{"formula": "Hf2AlC MAX phase", "xc": "r²SCAN", "heat of formation [eV/atom]": -0.78}
{"formula": "Sn3SeS2", "sg": "No. 62", "xc": "r2SCAN+rVV10", "heat of formation [eV/atom]": -0.50}
{"formula": "Ca2Ga2O5", "sg": "No. 57", "xc": "HSE", "heat of formation [eV/atom]": -2.46}
{"formula": "La2GaSbO7", "sg": "Imma", "xc": "r²SCAN", "heat of formation [eV/atom]": -2.73}
{"formula": "Y2Pd2O5", "sg": "P42/m", "xc": "r²SCAN", "heat of formation [eV/atom]": -2.42}
{"formula": "Sc2Se", "sg": "No. 164", "xc": "r²SCAN", "heat of formation [eV/atom]": -1.16}
{"formula": "Zn2GeO4", "sg": "No. 122", "xc": "r²SCAN", "heat of formation [eV/atom]": -1.74}
{"formula": "ScMo2", "sg": "No. 194", "xc": "r²SCAN", "heat of formation [eV/atom]": 0.04}
{"formula": "PrCr2Si2C", "sg": "No. 123", "case": "spin polarisation off", "xc": "r²SCAN", "heat of formation [eV/atom]": -0.34}
{"formula": "Pt5AgP", "sg": "No. 123", "xc": "r2SCAN+rVV10", "heat of formation [eV/atom]": -0.22}
{"formula": "Ti3BeB5", "sg": "No. 38", "xc": "r²SCAN", "heat of formation [eV/atom]": -0.94}
{"formula": "delafossite CuScO2", "sg": "R-3m", "xc": "r2SCAN+U", "heat of formation [eV/atom]": -2.68}
{"formula": "RbLaIn4I8", "sg": "No. 1", "xc": "r2SCAN+rVV10", "heat of formation [eV/atom]": -1.02}
{"formula": "MgNi3Rh3P4", "sg": "P-6m2", "xc": "r²SCAN", "heat of formation [eV/atom]": -0.69}
{"formula": "Cs3Al3Ti4SiO16", "sg": "No. 111", "xc": "r²SCAN", "heat of formation [eV/atom]": -3.06}
{"formula": "Mg6MnS8", "sg": "No. 225", "xc": "r²SCAN", "heat of formation [eV/atom]": -1.48}